First-principles data

Within r2SCAN+rVV10, a shorted capacitor of tetragonal (P4mm) BaTiO3 (001) between O-ended RuO2(110) electrodes (11 cation planes thick, ending in TiO2, rutile RuO2 strained to fit the film, abrupt single-domain model, polarity named as it started, at the interface that the polarization points away from) (remark: not checked against measurements; the film didn't stay uniform, so its phase and any polarization are only the starting ones) is found to have an areal density of Ti(film)–Ru(electrode) contacts of 12.7 per nm², a length of the shortest contact between titanium in the film and ruthenium in the electrode of 3.28 Å and an average Ti–Ru contact length (Ti in the film, Ru in the electrode) of 3.39 Å.